DFT (r2SCAN) run on Ga₂Al₄Sr (Pmm2) finished: average bond length from Al to its 3 closest atoms = 2.582 Å
DFT (PBEsol) run on NdIrInAl3Ga (Fmmm) (remark: not the ground state) finished: average bond length from Al to its 3 closest atoms = 2.582 Å